DFT results

DD-PBE0 on r2SCAN geometries predicts that an excess Rh atom in non-crystalline Y2Si2O7 (net charge +2, Fermi energy at midgap, cell average over ground-state sites) (remark: not checked against measurements; a learned potential made the glass) has a formation energy with μ_Rh set to the energy of an isolated Rh atom of -2.57 eV. ωB97M-V//ωB97X-D3(BJ) predicts that the (MeCp)Rh(chd) + CH3CH2OH gas-phase protolysis to Rh(CH3CH2O)(chd) + MeCpH (MeCpH: 1-methylcyclopentadiene, chd: 1,3-cyclohexadiene) has an Eckart tunneling correction factor for the highest transition state at 100 °C of 1, an Eckart tunneling correction factor for the highest transition state at 200 °C of 1, an Eckart tunneling correction factor for the highest transition state at 300 °C of 1 and an Eckart tunneling correction factor for the highest transition state at 400 °C of 1. PW6B95-D3(BJ)//ωB97X-D3(BJ) gives the product complex of the gas-phase ligand exchange Rh(acac)(cod) + AlI3 → Rh(cod)I + Al(acac)I2 (singlet; acac: acetylacetonate, cod: 1,5-cyclooctadiene) (remark: not checked against measurements) an enthalpy minus the summed enthalpies of the isolated reactants, all at 298 K of -254.1 kJ/mol. HSE06-D3(BJ)//r2SCAN+rVV10 predicts that the reaction LaBr2* + Cl* + HBr(g) → LaBr3* + HCl(g) at a top La atom (originally bonded to 8 Cl) on LaCl3(10-10) (1.96 nm² cell) (remark: not checked against measurements) has a reaction energy of the ligand's uptake of -0.10 eV. HSE06 hybrid DFT gives titanium-site palladium (PdTi) in rutile titanium(IV) oxide (P42/mnm, tetragonal) (total spin moment of 1 μB in the +1 charge state and 0 μB in the 0 charge state) (remark: the same atoms are lower as another defect; depends on the cell's size; the host also self-traps holes; such energies were too low in their lab check) a vertical excitation energy from the VBM to the defect level, initial charge state +1 of 1.40 eV. r2SCAN+rVV10 with HSE06 band edges predicts that antimony-site chlorine (ClSb) in ordered Ga0.5Al0.5Sb (P-4m2, tetragonal) (ordered alloy, at the chemical-potential limit that minimizes the defect formation energy, μ_Cl = -2.45 eV and μ_Sb = -0.41 eV referenced to the elements) (remark: not checked against measurements) has a defect formation energy at the valence band maximum (q = +2) of 1.28 eV, a defect formation energy at the valence band maximum (q = +1) of 1.95 eV, a defect formation energy at the valence band maximum (q = 0) of 2.55 eV, a defect formation energy at the valence band maximum (q = -1) of 3.60 eV, a defect formation energy at the valence band maximum (q = -2) of 4.83 eV and a formation energy ΔEf with the Fermi level at the center of the bandgap of 2.38 eV. r2SCAN meta-GGA gives an O atom (bonded to 2 In and 1 Zn; 2.77 Å from the defect) at an O vacancy (charge +2; the missing O was bonded to 3 In and 1 Zn; nearest metals In at 2.3 Å, Zn at 2.4 Å, In at 2.7 Å, In at 2.8 Å and In at 3.0 Å) in In-Zn-O in the amorphous phase (In:Zn at. ratio 2:1) (remark: such values missed their lab check; a learned potential made the glass; includes a lasting rearrangement of the glass) a ¹⁷O quadrupolar coupling constant C_Q of 3.38 MHz and an asymmetry ηQ of the quadrupole coupling tensor of 0.55. rev-vdW-DF2 gives the reaction AlH2(Cp)* → AlH(Cp)* + H* on Al-terminated NiAl(100) a TS Al···H distance (bond cleavage) of 2.76 Å, an absolute value of the transition-state imaginary frequency, frozen slab of 613 1/cm, a net QTAIM charge on the adsorbate in the transition state of -3.19 e and a ZPE correction to Ea,fwd of -0.09 eV. a collision-limit estimate on ωB97M(2)//PBE0-D3(BJ) predicts that the gas-phase reaction Zr(NH2)(OMe)3 → Zr(NH2)(OMe)2 + OMe (remark: not checked against measurements) has a common logarithm of an upper bound on the high-pressure-limit rate constant in s⁻¹ at 200 °C of -33.1, a common logarithm of an upper bound on the high-pressure-limit rate constant in s⁻¹ at 300 °C of -24.0 and a common logarithm of an upper bound on the high-pressure-limit rate constant in s⁻¹ at 400 °C of -17.6. rev-vdW-DF2 predicts that an ordered monolayer of the carboxylic acid C7HF5O2 (R-COOH → RCOO* + H*, R = pentafluorophenyl, H* on a surface anion) on clean GaN(10-10) (2.43 molecules/nm², 2 per cell) has a mean count of surface attachment bonds of 2 per molecule and an average length of the bonds between the molecule's oxygen and surface gallium of 2.01 Å. rev-vdW-DF2 predicts that CH3NCH adsorbed on the Al/Cu-terminated (001) surface of η2-CuAl, indexed with b < c < a (remark: this method missed its lab check) has a formation energy E_f with respect to gaseous CH4, NH3 and H2 of 1.60 eV. ωB97M-V//r2SCAN+rVV10 gives the ligand transfer F* + HCOOH → HCOO* + HF, which hands HCOO to a top In atom (originally bonded to 6 F) on (01-12) surface of InF3 (1.17 nm² surface cell) (remark: r2SCAN+rVV10 missed its lab check on barriers; a lower path may exist; the barrier may be largely the molecule's release from another site) a reaction barrier with respect to the adsorbed reactant of 1.06 eV, an ETS relative to the separated reactants of -0.04 eV and a reverse activation energy from the adsorbed products of 0.32 eV. LAK on r2SCAN geometries gives an O atom (bonded to 2 In and 2 Zn; 3.07 Å from the defect) at an O vacancy (charge 0; the missing O was bonded to 4 Zn; nearest metals Zn at 1.7 Å, Zn at 1.7 Å, Zn at 1.8 Å, Zn at 2.4 Å and Zn at 3.2 Å) in In-Zn-O in the amorphous phase (In:Zn at. ratio 1:5) (remark: such values missed their lab check; a learned potential made the glass) a ¹⁷O quadrupolar coupling constant C_Q of -1.77 MHz. r2SCAN+rVV10 predicts that the etch step (*Si)2(*SiCl)SiCl → the surface without it + SiCl2(g) (SiCl2 leaving, with its neighbour's Cl; doped with As; As in place of a subsurface Si, two bonds from the site) on Si(100)-(2×1), with one Cl on each dimer atom (1.18 nm² cell) (remark: the saddle covers only part of the step) has an outward dipole moment of the cell at the TS relative to the unreacted surface of -0.23 e Å and a transition-state Hirshfeld charge of the reacting chlorine atom of -0.14 e. r2SCAN+rVV10 gives the reaction C2H5* → H* + C2H4(g) (β-hydride elimination; the group's β H atom goes to a surface Sb atom that is bonded to its site) at two bonded surface atoms (Al-C2H5 and bare Sb) on otherwise bare AlSb(110) (1.61 nm² surface cell) (remark: not checked against measurements) an Ea of 1.79 eV, a reverse activation energy from the adsorbed products of 0.44 eV and an overall energy barrier including desorption (largest rise from any state to a later one) of 2.09 eV. HISS gives an As vacancy with added H near the interface of Al2O3 on In-terminated InAs(001) (2.0 Å into the InAs from interface 1, the upper cation-terminated (001) face of InAs against Al2O3) (remark: one site in one model; one charge is only metastable; includes a wider rearrangement of the stack; its depth differs with its charge; the same calculation in HSE06 missed its lab check) a trap energy ET − EV for the +2/+1 transition, with respect to the InAs valence band of 0.91 eV and a trap energy ET − EV for the 0/-1 transition, with respect to the InAs valence band of 1.27 eV.